Calculated properties

According to HSE06, V_O defect in the interface region of SiO2 on GaN(1-100) (layer: amorphous SiO2, distance from interface 1: 3.9 Å, bonded atoms: 2 Si) (remark: one site in one model; shallow levels aren't counted) has a q(E_F = E_VBM), GaN of 2 e and a stable charge q at the GaN conduction-band edge Fermi level position of 0.00 e.
According to HSE06, the H-decorated V_Ga near the Al2O3/GaN(0001) interface (depth 3.4 Å in the GaN, Ga-polar (0001) face against Al2O3, interface 1) (remark: one site in one model; shallow levels aren't counted; the defect moves or rebonds away from this site; includes a wider rearrangement of the stack) has a q(E_F = E_VBM), GaN of 4 e and a stable charge q at the GaN conduction-band edge Fermi level position of -2 e.
According to TASK, interstitial O near the interface of Al2SiO5 on GaN(0001) (1.3 Å into the amorphous Al2SiO5 from interface 2, the N face, (000-1), of GaN against Al2SiO5, bonded to 2 Al + 1 Si at charge +2, bonded to 3 Al at charge -2) (remark: one site in one model; shallow levels aren't counted; includes a wider rearrangement of the stack; the defect moves or rebonds away from this site; its depth differs with its charge) has a q(E_F = E_VBM), GaN of 0.00 e and a stable charge q at the GaN conduction-band edge Fermi level position of -2 e.
At the HSE06 level, an N vacancy with added OH near the interface of Si3N4 on the polar faces of GaN (1.4 Å into the GaN from interface 1, the Ga face, (0001), of GaN against Si3N4) (remark: one site in one model; shallow levels aren't counted; the passivant doesn't stay bonded at the defect; includes a wider rearrangement of the stack) shows a q(E_F = E_VBM), GaN of 2 e and a stable charge q at the GaN conduction-band edge Fermi level position of 0.00 e.